crystal & symmetry & system & method & remark & energy of substitution [eV] \\
\hline
Ge₂SbTe₄ & P1̄ & iodine-for-tellurium substitution (5-fold site), 1 of 20 replaced & r²SCAN & doubtful: it includes the strain energy of another functional's geometry & -0.62 \\
Al₂Ta₃C & P4₁32 & titanium-for-tantalum substitution, 1 of 12 replaced & HSE & doubtful: it includes the strain energy of another functional's geometry & -0.37 \\
Be₄SeTe₃ & P4̄m2 & phosphorus-for-tellurium substitution (site 1 of 2), 1 of 24 replaced & GGA-PBEsol & - & 0.86 \\
TiW₂SiC₄ & P3m1 & germanium-for-carbon substitution (next to 4 W), 1 of 16 replaced & r2SCAN+rVV10 & doubtful: it includes the strain energy of another functional's geometry & 1.81 \\
Sn₄AgPd₂ & R3̄m & antimony-for-tin substitution (10-fold site), 1 of 16 replaced & HSE & - & 0.16 \\
TlSnBr3 & Cmcm & Cl substituting for Br (4-fold site), 1 in 18 & HSE & doubtful: it includes the strain energy of another functional's geometry & -0.28 \\
Zr₂HfAl₄C₆ & R3m & indium-for-aluminum substitution (site 2 of 4), 1 of 16 replaced & optB88-vdW & doubtful: it includes the strain energy of another functional's geometry & 2.67 \\
Sn4S3Se2Te3 & Cm & Sb substituting for Sn (next to 3 S, 2 Se and 1 Te), 1 in 8 & MS-PBEl & doubtful: it includes the strain energy of another functional's geometry & 0.78 \\
Ga₃PtY₃ & P1̄ & zinc-for-gallium substitution (next to 1 Ga and 3 Pt), 1 of 12 replaced & PET-OMAD-S (machine-learned potential) & - & 0.58 \\
RuIr3Si2 & Pmc21 & Au substituting for Ir (next to 6 Ir, 2 Ru and 5 Si), 1 in 12 & PET-OMat-S (machine-learned potential) & - & 1.27 \\
oP10-iron tetraboride & - & copper-for-iron substitution, 1 of 8 replaced & r2SCAN+rVV10 & - & 2.76 \\
SnGe₁₁ & P31m & antimony-for-germanium substitution (site 3 of 5), 1 of 66 replaced & SevenNet-0 (machine-learned potential) & - & 0.21 \\
Al₃CuPt₄Sr₂ & P4̄m2 & zinc-for-aluminum substitution (4-fold site), 1 of 12 replaced & LDA & doubtful: it includes the strain energy of another functional's geometry & 0.78 \\
strontium aluminum niobate & Fm3̄m & gallium-for-niobium substitution, 1 of 4 replaced & r2SCAN+rVV10 & - & 7.75 \\
TiZr₂GeO₈ & P2 & palladium-for-germanium substitution, 1 of 4 replaced & HSE & - & 4.91 \\
CaSc2In3 & P4/mmm & Ba substituting for Ca, 1 in 4 & GGA-PBEsol & - & 0.40 \\
Cd₂Si₂PAs₃ & C2 & selenium-for-phosphorus substitution, 1 of 4 replaced & PET-OMat-S+D3(BJ) (machine-learned potential) & - & 0.22 \\
wolframite-type MgWO4 & P2/c & Ag substituting for Mg, 1 in 4 & r2SCAN+D3(BJ)-ATM & - & 7.00 \\
Mg2Ge2PAs3 & C2 & Sn substituting for Ge, 1 in 8 & HSE & doubtful: it includes the strain energy of another functional's geometry & -0.06 \\
Ca2Mg5As3N2 & I4/mmm & Sn substituting for As (12-fold site), 1 in 12 & r²SCAN & - & 1.54 \\
AlFeMnNb & F4̄3m & molybdenum-for-niobium substitution, 1 of 8 replaced & GGA-PBEsol & - & 0.32 \\
LiScAuAl & F-43m & Yb substituting for Sc, 1 in 8 & optPBE-vdW & doubtful & 0.53 \\
Ga₄CuPt₃Ca₂ & P4̄m2 & lanthanum-for-calcium substitution, 1 of 8 replaced & r2SCAN+SOC & doubtful: it includes the strain energy of another functional's geometry & -0.65 \\
PtN2 & Pa-3 & Na substituting for Pt, 1 in 8 & GGA-PBEsol & - & 2.45 \\